Calculated properties

- Rb2CdSnCl6 (R-3), (10-10) surface, 8.7 Å film: GGA-PBEsol surface energy σ 0.13 J m⁻²
- (100) Br2 Ca1 Cl1 In1 surface (No. 63), film thickness 8.5 Å: LDA (remark: doubtful: it includes the strain energy of another functional's geometry) surface energy σ 0.38 J m⁻²
- (0001) Ni2 Sn3 surface (No. 194), film thickness 18.5 Å: GGA-PBEsol surface energy σ 0.96 J m⁻²
- (110) Co3 Ni2 Si5 surface (No. 123), film thickness 7.9 Å: GGA-PBEsol surface energy σ 0.98 J m⁻²
- (11-20) As1 N2 S1 Zr4 surface (No. 187), film thickness 8.4 Å: r²SCAN surface energy σ 1.76 J m⁻²
- Ag5Cu2 (C2/m), (100) surface, 4.7 Å film: EAM (force field) surface energy σ 1.09 J m⁻²
- (11-20) Au1 Fe1 Pt2 surface (No. 166), film thickness 8.3 Å: PET-OMat-S (machine-learned potential) surface energy σ 1.73 J m⁻²
- HfRuSb (F-43m), (110) surface, 8.8 Å film: TM (remark: doubtful: it includes the strain energy of another functional's geometry) surface energy σ 1.78 J m⁻²
- (11-20) Nb2 Ru3 Ti1 surface (No. 164), film thickness 4.4 Å: r²SCAN surface energy σ 2.13 J m⁻²
- (100) Br5 Cl1 Cs2 Ti1 surface (No. 107), film thickness 3.7 Å: r²SCAN surface energy σ 0.13 J m⁻²
- (110) Ag4 La1 Mg5 surface (No. 123), film thickness 9.3 Å: GGA-PBEsol surface energy σ 0.92 J m⁻²
- (010) ordered Cd0.8Zn0.2S0.6Se0.4 surface (No. 8), film thickness 8.2 Å: BEEF-vdW (remark: doubtful: it includes the strain energy of another functional's geometry) surface energy σ 0.35 J m⁻²
- (100) ordered Cd0.8Zn0.2Se0.2Te0.8 surface (No. 119), film thickness 9.0 Å: optPBE-vdW (remark: doubtful: it includes the strain energy of another functional's geometry) surface energy σ 0.32 J m⁻²
- (100) Pt5 Sc2 Zn1 surface (No. 55), film thickness 8.3 Å: r²SCAN surface energy σ 2.06 J m⁻²
- (11-20) F6 Re1 Zn1 surface (No. 148), film thickness 7.8 Å: HSE06 surface energy σ 0.67 J m⁻²
- (11-20) Bi1 P1 Sc2 surface (No. 166), film thickness 9.5 Å: r²SCAN surface energy σ 1.21 J m⁻²